LuNiO3 perovskite (space group #14)
functional: r2SCAN+U
magnetic moment: 0.2 μ_B/atom

CdZn3S4 (space group I-42m)
functional: r2SCAN
magnetic moment: 0.0 μ_B/atom